DFT results

Q: What does r2SCAN meta-GGA give for wurtzite GaN with Sc on 41.7% of the cation sites (stress-free, one quasi-random Ga28Sc20N48 cell) (remark: not checked against measurements)?
A: The static permittivity perpendicular to c (at fixed strain) is 10.94 and the static permittivity along c (at fixed strain) is 13.78.

Task: estimate the r2SCAN+rVV10 on rescaled rev-vdW-DF2 geometries result for H migration toward the interior of RhAl at its Al/Rh-terminated (110) facet (the most weakly bound atom of an adsorbed layer of 10.6 H atoms/nm² (8 per cell), with the others left on the surface, from its most stable site on the surface to that up to 2.15 Å deep) (remark: not checked against measurements).
Answer: overall barrier (without zero-point energy) 1.23 eV

Q: What does r2SCAN meta-GGA give for zinc-blende SiC (3C, F-43m) containing 7.6×10²⁰ Ga atoms/cm³ in place of 1.56% of the Si atoms (periodic array of neutral dopants, at the undoped r2SCAN lattice, no spin-orbit coupling) (remark: not checked against measurements)?
A: The shift of the valence band edge on doping (aligned at the host's cores) is 0.106 eV, the spectral weight kept by the valence band edge is 81 %, the share of the valence band edge on Ga is 4.4 %, the shift of the conduction band edge on doping (aligned at the host's cores) is 0.054 eV, the spectral weight kept by the conduction band edge is 99 % and the share of the conduction band edge on Ga is 1.0 %.

Q: What does B3LYP-D4/C-PCM give for the third intermediate in the aqueous cleavage of the Si-Ge bond of SiH(GeH3)F-GeH3 (a cluster model of SiGe) by HF2⁻ (3 further explicit waters, etchant at 1 mol/L, associative path; at this point: with the bond broken and a new group on the center)?
A: The Si-Ge distance (bond to the leaving group) is 5.968 Å.

Q: What does HSE06 on r2SCAN geometries give for 3C-SiC (F-43m) containing 1.5×10²¹ cm⁻³ of substitutional In_Si (3.12% of the Si sublattice) (periodic array of neutral dopants, at the undoped r2SCAN lattice, no spin-orbit coupling) (remark: not checked against measurements; its carriers are neither clearly free nor bound)?
A: The shift of the conduction band edge on doping (aligned at the host's cores) is 0.105 eV, the spectral weight kept by the conduction band edge is 96 %, the share of the conduction band edge on In is 3.2 % and the spin splitting of the conduction band edge (minority minus majority) is 0.005 eV.

Q: What does HSE06 ΔSCF on r2SCAN+rVV10 geometries give for an O atom (in a molecule with no bond to the surface; bonded to H and C; accepting 2 H bonds from O, donating an H bond to O) of intact adsorbed iPrOH on hydroxylated α-Al2O3(0001) surface with 15.3 bridging OH groups per nm² (coverage 0.73 per nm²)?
A: The core-level O 1s binding energy (from the vacuum level of the adsorbate-free surface, calibrated to one measured line) is 536.52 eV and the core-level O 1s binding-energy shift (relative to the substrate's own line) is 2.37 eV.

Q: What does ωB97M-V/SMD//B3LYP-D4 give for the aqueous reaction Si(OH)2F-OH + H3PO4 (Si-O bond cleavage) (3 further explicit waters, etchant at 1 mol/L, associative path) (remark: this method missed its lab check)?
A: The Gibbs energy barrier at 25 °C (largest rise from the reactants or any minimum reached first) is 41.6 kJ/mol, the log10 of the Eyring rate per bond in s⁻¹ (25 °C, 1 mol/L of etchant) is 5.5 and the log10 of the second-order Eyring rate constant per bond in L mol⁻¹ s⁻¹ (25 °C, dilute limit) is 5.5.

Task: estimate the HSE06 hybrid DFT result for near-interface H interstitial in the o-Hf0.5Zr0.5O2(100)/a-SiO2 stack (4.1 Å into the orthorhombic Hf0.5Zr0.5O2 from interface 1, bonded to 1 O at charge +1, bonded to 1 Hf + 1 Zr at charge -1) (remark: one site in one model; a metastable level; the H stays a proton, with its electrons on the stack's own atoms; this method missed its lab check).
Answer: transition level above valence band of amorphous SiO2 (0/-1) 3.26 eV and transition level below conduction band of amorphous SiO2 (0/-1) 4.21 eV

Task: estimate the PBE0-D3(BJ)//ωB97X-D3(BJ) result for the gas-phase ion-pair dissociation e⁻ + OsOF → OsF⁺ + O⁻ + e⁻ (remark: not checked against measurements).
Answer: thermochemical threshold energy at 0 K 13.29 eV

Task: estimate the DD-r2SCAN result for Ni_Si in orthorhombic Si2N2O (disilicon dinitride oxide) (space group Cmc2_1, No. 36) (in its lowest form at each charge) (remark: the supercell may bias an open shell's anisotropy; not checked against measurements).
Answer: lowest principal value of the elastic dipole (positive if it expands the crystal) (charge -2, Fermi level at the valence band top) 8.9 eV, middle principal value of the elastic dipole (positive if it expands the crystal) (charge -2, Fermi level at the valence band top) 12.6 eV and highest principal value of the elastic dipole (positive if it expands the crystal) (charge -2, Fermi level at the valence band top) 20.4 eV

Task: estimate the r2SCAN meta-GGA result for rhombohedral LuMo6S8 (space group R-3, No. 148) (r2SCAN structure).
Answer: product ρλ of resistivity and mean free path (constant mean free path, along a) 107 ×10⁻¹⁶ Ω m², product ρλ of resistivity and mean free path (constant mean free path, along c) 22.4 ×10⁻¹⁶ Ω m² and product ρλ of resistivity and mean free path (constant mean free path, from the conductivity's mean over directions) 47.3 ×10⁻¹⁶ Ω m²

Q: What does r2SCAN meta-GGA give for Hg_Hf in monoclinic hafnium dioxide (space group P2_1/c, No. 14) (net spin 1 μB at charge -3 and 0 μB at charge -4, in a metastable form at charge -4) (remark: one charge is never the lowest (negative U); one vibration describes it poorly; the host also self-traps holes; from an extrapolated curve; such barriers missed their lab check, and real ones can be far lower)?
A: The Marcus capture barrier (hole capture at charge -4) is 0.91 eV.